First-principles data

| formula | space group | system | method | remark | highest Γ-point phonon frequency [cm⁻¹] |
|---|---|---|---|---|---|
| InAlGa₂S₆ | Cm, monoclinic | - | MACE-MPA-0+D3(BJ) (machine-learned potential) | without LO-TO splitting | 371 |
| MgCeSn | I4/mmm, tetragonal | +3% biaxial (100) strain at constant perpendicular cell length | PBEsol | without LO-TO splitting | 223 |
| Nb₂AlC | R3̄m, rhombohedral | - | r2SCAN | without LO-TO splitting | 645 |
| tetradymite (Bi₂Te₂S) | - | shear strain of +1.2% between the [112̄0] and [0001] directions | rev-vdW-DF2 | without LO-TO splitting | 191 |
| KLa₂FeO₆ | R3̄, rhombohedral | - | PBEsol | without LO-TO splitting | 651 |
| Ag₂HgGeSe₂Te₂ | Fmm2, orthorhombic | +1.5% strain applied along the [100] axis | PET-MAD-S 1.6 (machine-learned potential) | without LO-TO splitting | 234 |
| NaIF2 | P63/mmc | - | PBEsol | without LO-TO splitting | 469 |
| Cd₄Hg₂S₃TeSe₂ | Cm, monoclinic | (001) in-plane biaxial strain of -1.2% | SevenNet-0 (machine-learned potential) | without LO-TO splitting | 264 |